Relaxed structures from a DFT study of N2H4 adsorbed on bare InP(110)

They can include metastable forms and reference structures, such as a clean host or a free molecule. Learned potentials proposed many of the starting structures, and made any amorphous part.

A slab (H4In30N2P30), relaxed in r2SCAN+rVV10 with the first 24 atoms held:
66
Lattice="12.4857 0 0 0 11.7716 0 0 0 26" pbc="T T F"
P 2.082 1.655 5
P 6.243 1.657 5.001
P 10.404 1.655 5
P 2.081 7.543 5.002
P 6.243 7.545 5.001
P 10.405 7.543 5.002
In 0 0.414 5.651
In 4.163 0.413 5.651
In 8.323 0.413 5.651
In 0 6.3 5.651
In 4.162 6.301 5.651
In 8.323 6.301 5.651
In 2.083 2.927 7.23
In 6.243 2.928 7.231
In 10.403 2.927 7.23
In 2.08 8.813 7.234
In 6.243 8.815 7.232
In 10.406 8.813 7.234
P 0 4.403 7.308
P 4.162 4.407 7.311
P 8.323 4.407 7.311
P 0 10.293 7.313
P 4.161 10.292 7.313
P 8.325 10.292 7.313
In 0 0.017 9.391
In 4.16 0.028 9.382
In 8.325 0.017 9.39
P 2.077 1.519 9.393
P 6.246 1.518 9.395
P 10.405 1.519 9.396
In 0 5.883 9.393
In 4.16 5.884 9.394
In 8.327 5.887 9.394
P 2.079 7.381 9.384
P 6.244 7.378 9.379
P 10.407 7.387 9.391
P 4.159 10.31 11.429
P 0.016 4.407 11.483
P 4.159 4.391 11.476
P 8.309 4.407 11.482
In 2.093 8.829 11.512
In 6.226 8.829 11.5
In 10.407 8.824 11.534
P 0.002 10.298 11.47
P 8.321 10.292 11.466
In 2.088 2.891 11.585
In 6.232 2.9 11.58
In 10.406 2.943 11.557
In 0.009 0.421 13.14
In 8.326 0.418 13.128
In 4.152 6.294 13.111
In 8.341 6.313 13.123
In 12.483 6.314 13.126
In 4.157 0.244 13.313
P 6.234 7.549 13.743
P 2.093 1.629 13.801
P 6.238 1.625 13.791
P 10.406 1.655 13.777
P 2.089 7.564 13.761
P 10.408 7.566 13.782
H 4.921 9.631 14.581
N 4.347 10.391 14.97
H 3.433 9.99 15.167
H 5.573 11.608 15.956
N 4.888 10.899 16.203
H 5.383 10.15 16.678

A slab (H4In30N2P30), relaxed in r2SCAN+rVV10 with the first 24 atoms held:
66
Lattice="12.4857 0 0 0 11.7716 0 0 0 26" pbc="T T F"
P 2.082 1.655 5
P 6.243 1.657 5.001
P 10.404 1.655 5
P 2.081 7.543 5.002
P 6.243 7.545 5.001
P 10.405 7.543 5.002
In 0 0.414 5.651
In 4.163 0.413 5.651
In 8.323 0.413 5.651
In 0 6.3 5.651
In 4.162 6.301 5.651
In 8.323 6.301 5.651
In 2.083 2.927 7.23
In 6.243 2.928 7.231
In 10.403 2.927 7.23
In 2.08 8.813 7.234
In 6.243 8.815 7.232
In 10.406 8.813 7.234
P 0 4.403 7.308
P 4.162 4.407 7.311
P 8.323 4.407 7.311
P 0 10.293 7.313
P 4.161 10.292 7.313
P 8.325 10.292 7.313
In 0 0.017 9.391
In 4.161 0.018 9.39
In 8.326 0.028 9.382
P 2.081 1.519 9.397
P 6.24 1.518 9.395
P 10.409 1.518 9.393
In 0.001 5.882 9.393
In 4.158 5.886 9.395
In 8.326 5.883 9.394
P 2.079 7.387 9.391
P 6.242 7.378 9.378
P 10.407 7.38 9.383
P 8.326 10.309 11.428
P 4.177 4.407 11.483
P 8.327 4.391 11.476
P 12.47 4.407 11.483
In 2.078 8.823 11.534
In 6.259 8.829 11.499
In 10.392 8.828 11.511
P 4.164 10.292 11.466
P 12.483 10.297 11.47
In 2.08 2.943 11.557
In 6.254 2.899 11.581
In 10.398 2.891 11.584
In 4.159 0.417 13.129
In 12.477 0.419 13.14
In 0.003 6.314 13.126
In 4.146 6.314 13.124
In 8.334 6.293 13.111
In 8.328 0.241 13.313
P 6.253 7.551 13.744
P 6.247 1.623 13.792
P 10.392 1.628 13.8
P 2.079 1.655 13.778
P 2.078 7.566 13.782
P 10.397 7.564 13.76
H 7.565 9.623 14.574
N 8.135 10.384 14.966
H 9.051 9.985 15.163
H 6.907 11.596 15.956
N 7.59 10.883 16.2
H 7.092 10.131 16.666

A slab (H4In30N2P30), relaxed in r2SCAN+rVV10 with the first 24 atoms held:
66
Lattice="12.4857 0 0 0 11.7716 0 0 0 26" pbc="T T F"
P 2.082 1.655 5
P 6.243 1.657 5.001
P 10.404 1.655 5
P 2.081 7.543 5.002
P 6.243 7.545 5.001
P 10.405 7.543 5.002
In 0 0.414 5.651
In 4.163 0.413 5.651
In 8.323 0.413 5.651
In 0 6.3 5.651
In 4.162 6.301 5.651
In 8.323 6.301 5.651
In 2.083 2.927 7.23
In 6.243 2.928 7.231
In 10.403 2.927 7.23
In 2.08 8.813 7.234
In 6.243 8.815 7.232
In 10.406 8.813 7.234
P 0 4.403 7.308
P 4.162 4.407 7.311
P 8.323 4.407 7.311
P 0 10.293 7.313
P 4.161 10.292 7.313
P 8.325 10.292 7.313
In 8.325 0 9.396
In 12.482 0.001 9.395
P 2.08 1.493 9.379
P 6.245 1.496 9.383
P 10.403 1.504 9.39
In -0.001 5.9 9.387
In 4.164 5.913 9.381
In 8.324 5.902 9.391
P 2.077 7.402 9.396
P 6.247 7.404 9.393
P 10.405 7.403 9.398
In 4.164 11.77 9.394
P 4.164 4.424 11.428
In 2.097 2.943 11.499
In 6.23 2.943 11.511
In 10.402 2.938 11.534
P 0.002 4.406 11.465
P 8.321 4.411 11.47
P 0.015 10.293 11.483
P 4.165 10.276 11.476
P 8.308 10.293 11.483
In 2.091 8.784 11.582
In 6.236 8.777 11.584
In 10.404 8.829 11.558
In 4.171 0.408 13.111
In 8.327 0.428 13.127
In 12.47 0.428 13.124
In 8.315 6.306 13.139
In 12.483 6.303 13.128
In 4.166 6.128 13.313
P 2.09 1.665 13.744
P 6.235 1.678 13.76
P 10.401 1.681 13.782
P 2.086 7.509 13.793
P 6.23 7.515 13.799
P 10.403 7.54 13.778
H 3.391 3.746 14.586
N 3.977 4.501 14.967
H 4.891 4.091 15.15
H 2.774 5.725 15.974
N 3.458 5.011 16.209
H 2.967 4.264 16.691

A slab (H4In30N2P30), relaxed in r2SCAN+rVV10 with the first 24 atoms held:
66
Lattice="12.4857 0 0 0 11.7716 0 0 0 26" pbc="T T F"
P 2.082 1.655 5
P 6.243 1.657 5.001
P 10.404 1.655 5
P 2.081 7.543 5.002
P 6.243 7.545 5.001
P 10.405 7.543 5.002
In 0 0.414 5.651
In 4.163 0.413 5.651
In 8.323 0.413 5.651
In 0 6.3 5.651
In 4.162 6.301 5.651
In 8.323 6.301 5.651
In 2.083 2.927 7.23
In 6.243 2.928 7.231
In 10.403 2.927 7.23
In 2.08 8.813 7.234
In 6.243 8.815 7.232
In 10.406 8.813 7.234
P 0 4.403 7.308
P 4.162 4.407 7.311
P 8.323 4.407 7.311
P 0 10.293 7.313
P 4.161 10.292 7.313
P 8.325 10.292 7.313
In -0.001 0.014 9.391
In 4.162 0.022 9.388
In 8.325 0.014 9.391
P 2.078 1.513 9.39
P 6.246 1.513 9.392
P 10.405 1.517 9.395
In 4.162 5.888 9.39
In 8.324 5.889 9.393
In 12.483 5.887 9.39
P 2.079 7.383 9.384
P 6.243 7.385 9.384
P 10.404 7.389 9.391
P 4.162 10.313 11.445
P 0.013 4.414 11.479
P 4.159 4.383 11.463
P 8.309 4.402 11.476
In 2.098 8.829 11.513
In 6.226 8.829 11.515
In 10.406 8.822 11.536
P 0.003 10.295 11.471
P 8.321 10.292 11.471
In 2.082 2.896 11.571
In 6.232 2.895 11.575
In 10.407 2.944 11.553
In 0.002 0.423 13.133
In 8.325 0.424 13.126
In 4.154 6.275 13.105
In 8.342 6.302 13.124
In 12.484 6.316 13.128
In 4.152 0.259 13.319
P 6.233 7.528 13.743
P 2.08 1.644 13.789
P 6.237 1.63 13.792
P 10.404 1.661 13.776
P 2.099 7.558 13.758
P 10.407 7.563 13.783
H 3.908 9.617 14.751
N 4.188 10.534 15.105
H 5.907 9.572 15.414
H 6.006 11.19 15.586
N 5.44 10.379 15.83
H 3.482 10.781 15.794
